formula  symmetry  case  theory  remark  result
rhombohedral HfO6Sn2Ti  R3m  gap: G0W0  the Bethe-Salpeter equation (on r²SCAN's bands)  -  S_1 exciton binding energy (BSE) 0.362 eV; splitting between the lowest singlet exciton and the first bright exciton 0.000 meV; splitting between the lowest singlet and the first non-dark singlet 0.000 meV; first bright exciton's total oscillator strength 0.15 per nm³; lowest bright exciton oscillator strength for optimally polarised light 0.2 per nm³; exciton singlet–triplet splitting 45.4 meV
MAX-phase CGaMo2  -  -  PBEsol  -  bulk modulus B 207 GPa
monoclinic K2O11Ti5  C2/m  -  r²SCAN+U  -  density ρ 3.31 g/cm³; ΔE vs. competing phases 24 meV per atom
TiOS  P213  -  r²SCAN+rVV10  -  mean atomic volume 13.1 Å3/atom
AgCuIn2S4  I-4  -  TASK  -  computed band gap 1.09 eV
orthorhombic Ba2PbSrTe4  Pmma  -  r²SCAN+rVV10  -  shear modulus G 20 GPa; Young's modulus 51 GPa
monoclinic CoCuS2Se2  P21/c  -  r2SCAN  -  density ρ 5.80 g/cm³; ΔE vs. competing phases 82 meV per atom; atomisation energy per atom 3.52 eV per atom; DOS(E_F) 0.27 per eV per atom
tetragonal FeO2Zn  P-4m2  -  r²SCAN+U  -  shear modulus G 27 GPa; Young's modulus 76 GPa
monoclinic Sc5Se6  C2/m  -  r2SCAN  -  bulk modulus B 72 GPa
monoclinic CuO5Sc3  C2/c  -  r²SCAN+U  -  formation energy from the elements -3.29 eV per atom
cubic HK  Fm-3m  -  r2SCAN  -  net magnetization 0.00 μB/atom
trigonal Cd2KTe4Y  P-3m1  -  G0W0@r²SCAN (with r²SCAN's spin-orbit coupling added)  -  computed direct QP gap (G₀W₀+SOC) 2.08 eV; computed G₀W₀+SOC gap difference E_g(direct) − E_g(fundamental) 0.00 eV
trigonal Bi3Pt2Tl  P-3m1  -  r²SCAN+rVV10  -  net magnetization 0.00 μB/atom
orthorhombic B10CoPa2  Pbam  -  r2SCAN  -  net magnetization 0.00 μB/atom
cubic GaMg6O8  Fm-3m  (100) slab  r2SCAN  -  E_surf 0.99 J/m²
zircon-type O4VYb  -  -  r2SCAN  the magnetic order is undecided  largest atomic magnetic moment 0.96 μB; magnetization 0.00 T